Simulation summary

In3BiSb2Te9 (Cm, monoclinic), 2D slab, 2L by r2SCAN+D3(BJ) (remark: doubtful) → E_vac − E_CBM 4.9 eV
SnMgSr (Pnma, orthorhombic), (001) surface, 4.4 Å thick layer by DFT-HSE06 → E_vac − E_CBM 1.9 eV
SnAu2In2 (P-3m1, trigonal), (0001) surface, 12.8 Å thick layer by DFT-HSE06 → calculated band gap Eg 0.0 eV
RhZr6As2 (P31m, trigonal), neutral As-on-Zr antisite (14-fold site), 27-site supercell by r2SCAN+D3(BJ) → electronic density of states near the Fermi level (within about 0.4 eV) 0.649 states/eV per atom
NiCoGe (P-62m, hexagonal), (10-10) surface, 11.4 Å thick layer by DFT-PBEsol (remark: doubtful) → magnetization M 0.2 Bohr magnetons per atom
AgAuSc (I4mm, tetragonal), (110) surface, 5.0 Å thick layer by r2SCAN+SOC → workfunction 3.9 eV
Pb2Sn2S3Te (P-1), (100) surface, 13.8 Å film by DFT-r2SCAN → slab thickness between the outermost nuclei 14.08 Å, shortest nearest-neighbor distance 2.678 Å
ordered Cd0.8Zn0.2S0.8Se0.2 (R3m, rhombohedral), (11-20) surface, 4.1 Å thick layer by PET-MAD-S 1.6 (machine-learned potential) → surface energy 0.4 J/m2